{"formula": "Zn3SiTe", "sg": "Pmmm", "xc": "LDA", "lowest Γ-point phonon frequency excluding acoustic modes (imaginary reported as negative) [cm⁻¹]": -97.93}
{"formula": "C15 Ir2Sc", "sg": "Fd-3m", "case": "+0.8% biaxial strain in the (110) plane", "xc": "PBE", "theoretical energy gap [eV]": 0.00, "measured": "unstrained Ir2Sc (C15, Fd-3m): band gap = 0 eV (a metal, no gap)"}
{"formula": "Bi2Sb4SeTe8", "sg": "Cm", "xc": "r2SCAN+D3(BJ)", "theoretical Eg (direct) [eV]": 0.467}
{"formula": "GaAuMn6C2", "sg": "P4/mmm", "case": "+0.5% biaxial strain in the (100) plane", "xc": "PW91", "theoretical energy gap [eV]": 0.00}
{"formula": "rock-salt GaAs", "sg": "Fm-3m", "xc": "PBEsol", "electronic density of states near the Fermi level (within about 0.2 eV) [states/eV per atom]": 0.543, "average band velocity magnitude at EF [10⁵ m/s]": 9.713}
{"formula": "tetragonal SiS2", "xc": "r2SCAN0", "theoretical Eg (direct) [eV]": 4.811}
{"formula": "Al2NAs", "sg": "P3m1", "xc": "PBE+D3(BJ)", "remark": "doubtful: it relaxed to a cell whose proportions differ from the given one's by over 8%", "formation energy from the elements [eV per atom]": -0.36}
{"formula": "Sn2Ag2Li2Sb3As", "sg": "Fmm2", "case": "-2.4% biaxial strain in the (100) plane, other dimensions held", "xc": "PBE", "mean nearest-neighbor separation [Å]": 2.678, "minimum distance from Li to its nearest neighbors [Å]": 2.722, "maximum distance from Li to its first-shell neighbors [Å]": 3.336}
{"formula": "NiW", "sg": "P4/mmm", "case": "-1.6% biaxial strain in the (001) plane", "xc": "CHGNet 0.3.0 (machine-learned potential)", "lowest Γ-point phonon frequency excluding acoustic modes (imaginary reported as negative) [cm⁻¹]": 109.0}
{"formula": "Fe2AsBr", "sg": "P-6m2", "case": "no spin", "xc": "LDA", "remark": "doubtful: it includes the strain energy of another functional's geometry", "ΔE relative to the FM-initialized calculation [meV per Fe atom]": 84.46}
{"formula": "Au7Ta", "sg": "Im-3m", "xc": "PBE", "lowest Γ-point phonon frequency excluding acoustic modes (imaginary reported as negative) [cm⁻¹]": -48.05}
{"formula": "Sn2HfS6", "sg": "C2/m", "case": "at 4.5 GPa", "xc": "PET-OMat-S+D3(BJ) (machine-learned potential)", "cell volume per atom [Å³/atom]": 20.2}
{"formula": "orthorhombic perovskite YLaO3", "xc": "PBE", "theoretical Eg (direct) [eV]": 4.451}
{"formula": "Ge2Al2Te5", "sg": "P-3m1", "case": "at 1 GPa", "xc": "LDA (VWN)", "remark": "doubtful", "electronic density of states near the Fermi level (within about 0.2 eV) [states/eV per atom]": 0.138}
{"formula": "BaBi2", "sg": "Cmcm", "xc": "WC", "remark": "doubtful: it includes the strain energy of another functional's geometry", "formation energy from the elements [eV per atom]": -0.66}
{"formula": "CsScMo2O8", "sg": "P-3m1", "case": "+0.5% uniaxial strain along [1-100]", "xc": "PBE", "mean lateral strain ε_lat [%]": -0.180}